Calculated properties

LDA run on AlSiCN (space group P3m1) finished: TDDFT absorption depth at 30.4 nm = 40.6 nm, TDDFT absorption depth at 58.4 nm = 11.9 nm, TDDFT reflectance at 30.4 nm = 0.69 %, TDDFT reflectance at 58.4 nm = 27.4 %
LDA run on Ac4GdS5 (space group I4/m, no. 87) finished: TDDFT absorption depth at 30.4 nm = 47.5 nm, TDDFT absorption depth at 58.4 nm = 9.1 nm, TDDFT reflectance at 30.4 nm = 0.73 %, TDDFT reflectance at 58.4 nm = 7.4 %, absorption length ratio L_abs(30.4 nm)/L_abs(58.4 nm) = 5.2
LDA run on PtRe6Zr2 (space group Immm, no. 71) finished: TDDFT absorption depth at 30.4 nm = 17.9 nm, TDDFT absorption depth at 58.4 nm = 5.7 nm, TDDFT reflectance at 30.4 nm = 0.71 %, TDDFT reflectance at 58.4 nm = 31.6 %
LDA run on LiHS (space group P4/nmm) finished: TDDFT absorption depth at 30.4 nm = 531.3 nm, TDDFT absorption depth at 58.4 nm = 29.1 nm, TDDFT reflectance at 30.4 nm = 0.09 %, TDDFT reflectance at 58.4 nm = 3.1 %, absorption length ratio L_abs(30.4 nm)/L_abs(58.4 nm) = 18.3
LDA run on RaSeCl6 (space group R-3m) finished: TDDFT absorption depth at 30.4 nm = 191.8 nm, TDDFT absorption depth at 58.4 nm = 8.8 nm, TDDFT reflectance at 30.4 nm = 0.38 %, TDDFT reflectance at 58.4 nm = 14.5 %, absorption length ratio L_abs(30.4 nm)/L_abs(58.4 nm) = 21.9
LDA run on ThLi2Cl6 (space group P-31m, no. 162) finished: TDDFT absorption depth at 30.4 nm = 106.2 nm, TDDFT absorption depth at 58.4 nm = 11.2 nm, TDDFT reflectance at 30.4 nm = 0.41 %, TDDFT reflectance at 58.4 nm = 6.3 %, absorption length ratio L_abs(30.4 nm)/L_abs(58.4 nm) = 9.5
LDA run on RbPCl6 (space group R-3m) finished: TDDFT absorption depth at 30.4 nm = 135.0 nm, TDDFT absorption depth at 58.4 nm = 9.2 nm, TDDFT reflectance at 30.4 nm = 0.46 %, TDDFT reflectance at 58.4 nm = 11.4 %, absorption length ratio L_abs(30.4 nm)/L_abs(58.4 nm) = 14.7
LDA run on VMoPt (space group P4/mmm) finished: TDDFT absorption depth at 30.4 nm = 7.8 nm, TDDFT absorption depth at 58.4 nm = 5.7 nm, TDDFT reflectance at 30.4 nm = 2.46 %, TDDFT reflectance at 58.4 nm = 22.6 %
r2SCAN run on Mo2Ir2C (space group R-3m) finished: TDDFT absorption depth at 30.4 nm = 8.9 nm, TDDFT absorption depth at 58.4 nm = 4.2 nm, TDDFT reflectance at 30.4 nm = 2.2 %, TDDFT reflectance at 58.4 nm = 35.3 %
r2SCAN run on Os2Pt (space group R-3m) finished: TDDFT absorption depth at 30.4 nm = 14.7 nm, TDDFT absorption depth at 58.4 nm = 3.5 nm, TDDFT reflectance at 30.4 nm = 2.15 %, TDDFT reflectance at 58.4 nm = 36.7 %
LDA run on BeLiAs (space group P4/nmm, no. 129) finished: TDDFT absorption depth at 30.4 nm = 147.4 nm, TDDFT absorption depth at 58.4 nm = 42.5 nm, TDDFT reflectance at 30.4 nm = 0.08 %, TDDFT reflectance at 58.4 nm = 4.7 %, absorption length ratio L_abs(30.4 nm)/L_abs(58.4 nm) = 3.5
r2SCAN run on K4BeP2 (space group R-3m) finished: TDDFT absorption depth at 30.4 nm = 63.4 nm, TDDFT absorption depth at 58.4 nm = 22.3 nm, TDDFT reflectance at 30.4 nm = 0.47 %, TDDFT reflectance at 58.4 nm = 1.2 %, absorption length ratio L_abs(30.4 nm)/L_abs(58.4 nm) = 2.8